We ran r2SCAN+U+rVV10 on Na<sub>2</sub>Co<sub>5</sub>O<sub>10</sub> in P2<sub>1</sub>/m, No. 11 and found that its maximum local magnetic moment is 1.04 Bohr magnetons, its magnetic polarization J is 0.00 T and its min(E<sub>non</sub>-FM) − E<sub>FM</sub> is -18 meV per magnetic atom.
We ran DFT (r2SCAN) on Sc<sub>6</sub>Ge<sub>2</sub>VS<sub>6</sub> in Fm-3m, No. 225 and found that its net magnetic moment μ is 0.00 μB per atom.
When LuInO<sub>3</sub> in P6<sub>3</sub>cm, No. 185 is calculated with hybrid DFT (HSE06), the calculated direct gap E<sub>g</sub>^dir is 3.56 eV.
When Re<sub>2</sub>N<sub>3</sub> in Cmcm, No. 63 is calculated with DFT (r2SCAN), the formation energy from the elements is 0.22 eV atom⁻¹.
We ran DFT (r2SCAN) on Co<sub>3</sub>InN(211) in Pm-3m, No. 221 and found that its surface formation energy is 1.64 J/m2.
When Li<sub>2</sub>CaO<sub>2</sub> in P-3m1, No. 164 is calculated with hybrid DFT (HSE06), the calculated band gap is 6.38 eV.
When Li<sub>4</sub>TaN<sub>3</sub>(010) in Ibca, No. 73 is calculated with DFT (r2SCAN), the ionization potential is 2.97 eV.
We ran DD-RSH-CAM with spin-orbit coupling on β-Y<sub>2</sub>Si<sub>2</sub>O<sub>7</sub> in C2/m, No. 12 and found that its calculated band gap is 8.63 eV.